[r²SCAN0] F4MnZn in Pnc2, no. 30, neutral fluorine-site vacancy (V_F) (next to 1 Mn and 2 Zn), 24-atom supercell (remark: not the ground state; doubtful): calculated largest spacing between adjacent energy levels near the Fermi level = 2.161 eV